Simulation summary

## In2Ga13RhO24 in No. 1, wavelength: 405, thickness: 1000, diameter: 30, bias: 2, gap: own, bands: semilocal
AMSET (on r²SCAN's bands) results
electron drift mobility in the photodiode: 176.6 cm² V⁻¹ s⁻¹
hole mobility in the photodiode: 2.5 cm² V⁻¹ s⁻¹

## Cs2BeI4 in No. 11, wavelength: 170, thickness: 100, diameter: 30, bias: 2, gap: G0W0, bands: semilocal
AMSET (on r²SCAN's bands) results
electron drift mobility in the photodiode: 14.3 cm² V⁻¹ s⁻¹
hole mobility in the photodiode: 2.5 cm² V⁻¹ s⁻¹

## GaAl2N3 in No. 36, wavelength: 213, thickness: 1000, diameter: 30, bias: 2, gap: G0W0, bands: semilocal
AMSET (on r²SCAN's bands) results
electron drift mobility in the photodiode: 792.9 cm² V⁻¹ s⁻¹
hole mobility in the photodiode: 75.7 cm² V⁻¹ s⁻¹